{"formula": "Hf solute at a Σ17 [001](410) symmetric tilt GB in fcc Cu", "case": "most stable site, one solute atom per 0.79 nm²", "xc": "r²SCAN", "nearest Cu neighbour distance from the Hf solute [Å]": 2.70, "Bader charge of the Hf solute [e]": 1.70, "Voronoi polyhedral volume of the Hf solute atom [Å^3]": 15.5}